First-principles data

compound; symmetry; functional; result
YMo₂F₁₁; Ibam, #72; r²SCAN+U; site-averaged Mo spin moment (incl. induced contributions) 2 μB
BaFeZnGa₂; P4/mmm, #123; DFT-r2SCAN; site-averaged Fe spin moment (incl. induced contributions) 1.22 μB
ZnMnPa2O8; C2; DFT-r2SCAN; site-averaged Mn spin moment (incl. induced contributions) 2.99 μB
SrFeF5; C2/c; r²SCAN+U; site-averaged Fe spin moment (incl. induced contributions) 5 μB
ordered Rb₀.₅Na₃.₅CoO₃; C2/m, #12; r²SCAN+U; site-averaged Co spin moment (incl. induced contributions) 3 μB
hcp Pd; P63/mmc; DFT-r2SCAN; site-averaged Pd spin moment (incl. induced contributions) 0.42 μB
NaFeTc₂O₈; C2/m, #12; DFT-r2SCAN; site-averaged Fe spin moment (incl. induced contributions) 2.99 μB
Ti₂VAl; Cmcm, #63; DFT-r2SCAN; site-averaged V spin moment (incl. induced contributions) 1.88 μB